Computed values

crystal, symmetry, system, theory, ρ [g/cm3], cohesive energy of the solid [eV atom⁻¹], electronic density of states at the Fermi level N(EF) [per eV per atom], observed
RbHfZr2TaN5, R3m, -, r²SCAN, 8.83, 6.56, 0.291, -
CsCl-type nickel beryllide, -, treated as non-magnetic, r²SCAN, 6.48, 4.69, 0.535, "NiBe (B2, Pm-3m): density = 6.25 g/cm³"